r²SCAN-D4//ωB97X-D3(BJ) gives the gas-phase dissociative ionization e⁻ + AlMe2 → AlMe + CH3⁺ + 2 e⁻ (remark: not checked against measurements) a thermochemical threshold at 0 K of 12.15 eV.
B2GP-PLYP-D3(BJ)//ωB97X-D3(BJ) gives gas-phase negative ion formation via e⁻ + IrS2 → IrS + S⁻ (remark: not checked against measurements) a thermochemical threshold at 0 K of 2.15 eV.